Simulation summary

Compound, Space group, Theory, Result
tetragonal Mn2Sr3O6, "I4/mmm, #139", r2SCAN+U, effective mass of electrons in the (001) plane 0.76 mₑ
monoclinic TlLi2CsCl6, "Cm, #8", r2SCAN+rVV10, electron m* at 18° relative to the a–b plane normal 0.51 mₑ; electron effective mass m_e* along the b direction 0.67 mₑ; m_e* at 18° from a 1.2 mₑ
NaTiSi2O6, P-1, r2SCAN+U, electron effective mass m_e* along the b direction 6.6 mₑ
orthorhombic AlScTe3, "Ama2, #40", r2SCAN+rVV10, electron m* (∥ a) 0.31 mₑ; conduction-band effective mass along c 1.2 mₑ
monoclinic PtMnCa2O6, "C2/m, #12", r2SCAN+U, electron effective mass along a direction 14° from [001] 1.1 mₑ; electron effective mass m_e* along the b direction 1.2 mₑ; CB effective mass m_e* at 14° from the a* direction 1.6 mₑ
monoclinic Ta3AgO8, "P21/c, #14", r2SCAN, electron effective mass along a direction 6° from [001] 2.1 mₑ; electron effective mass m_e* along the b direction 4.6 mₑ; CB effective mass m_e* at 6° from the a* direction 6.8 mₑ
BiVO4, C2/c, r2SCAN, CB effective mass m_e* at 9° from the a* direction 1.1 mₑ; electron effective mass m_e* along the b direction 6.9 mₑ; electron effective mass along a direction 9° from [001] 9.2 mₑ
monoclinic PaTl3F7, "Cm, #8", r2SCAN, electron effective mass m_e* along the b direction 0.67 mₑ; m_e* at 8° from a 1.1 mₑ; electron m* at 8° relative to the a–b plane normal 3.7 mₑ
monoclinic NpScNa2Te4, "P2/m, #10", r2SCAN+rVV10, electron effective mass m_e* along the b direction 0.46 mₑ; CB effective mass m_e* at 9° from the a* direction 0.72 mₑ; electron effective mass along a direction 9° from [001] 1.2 mₑ
Pb2Mg(BO3)2, C2/m, r2SCAN, CB effective mass m_e* at 17° from the a* direction 0.40 mₑ; electron effective mass along a direction 17° from [001] 0.56 mₑ; electron effective mass m_e* along the b direction 0.68 mₑ
monoclinic Se2O2F2, "C2, #5", r2SCAN+rVV10, CB effective mass m_e* at 7° from the a* direction 0.48 mₑ; electron effective mass along a direction 7° from [001] 1.9 mₑ; electron effective mass m_e* along the b direction 12 mₑ
hexagonal Tl3POS3, "P63, #173", r2SCAN+rVV10, effective mass of electrons in the (001) plane 0.28 mₑ; conduction-band effective mass along c 3.1 mₑ
hexagonal SnSrSi3O9, "P-6c2, #188", r2SCAN, effective mass of electrons in the (001) plane 0.54 mₑ; conduction-band effective mass along c 0.47 mₑ
monoclinic NpCrSe4, "P2/m, #10", r2SCAN+rVV10, electron m* (∥ a) 1.6 mₑ; electron effective mass m_e* along the b direction 2.2 mₑ
BaCu2Sb2Se6, P-1, r2SCAN+rVV10, m_e* at 9° from a 0.17 mₑ; electron effective mass along a direction 8° from [001] 0.48 mₑ; electron effective mass m* along a direction tilted 2° from the reciprocal axis b* 2.6 mₑ
Ba2PuTaO6, C2/m, r2SCAN, electron effective mass m_e* along the b direction 2.9 mₑ; electron effective mass along a direction 13° from [001] 3.0 mₑ; CB effective mass m_e* at 13° from the a* direction 9.3 mₑ
trigonal CdNdKCl6, "P-31c, #163", r2SCAN+rVV10, effective mass of electrons in the (001) plane 0.95 mₑ; conduction-band effective mass along c 12 mₑ
monoclinic Ba4NaB10O18BrF2, "P21/c, #14", r2SCAN, m_e* at 12° from a 0.71 mₑ; electron effective mass m_e* along the b direction 0.89 mₑ; electron m* at 12° relative to the a–b plane normal 0.95 mₑ
tetragonal Nb9O25P, "I-4, #82", r2SCAN, effective mass of electrons in the (001) plane 2.6 mₑ; conduction-band effective mass along c 0.79 mₑ
monoclinic yttrium metaphosphate, "P21/m, #11", r2SCAN, electron m* at 26° relative to [101] 0.55 mₑ; electron effective mass m_e* along the b direction 0.56 mₑ; [10−1]-direction electron mass 0.59 mₑ
orthorhombic KRb2F3, "Immm, #71", r2SCAN, electron m* (∥ a) 0.50 mₑ; electron effective mass m_e* along the b direction 0.51 mₑ; conduction-band effective mass along c 0.51 mₑ
monoclinic TiMnO4, "P2/c, #13", r2SCAN+U, electron m* at 17° relative to [101] 3.2 mₑ; electron effective mass m_e* along the b direction 5.8 mₑ; electron m* at 11° relative to [10−1] 6.5 mₑ
monoclinic AgTbBaS3, "C2/m, #12", r2SCAN+rVV10, electron effective mass m_e* along the b direction 0.33 mₑ; conduction-band effective mass along c 0.38 mₑ; effective electron mass along a* 1.0 mₑ
orthorhombic CuLuCaSe2S, "Cmcm, #63", r2SCAN, electron m* (∥ a) 0.34 mₑ; electron effective mass m_e* along the b direction 0.86 mₑ; conduction-band effective mass along c 0.99 mₑ